LaBiSe3 in Cmcm, orthorhombic by strained cells' levels (r2SCAN, without spin-orbit coupling) => hole deformation potential Ξh 1.4 eV
Y4Pd3Ga16 in P4/mmm, (112) surface by PBEsol => E_surf 1.2 J/m²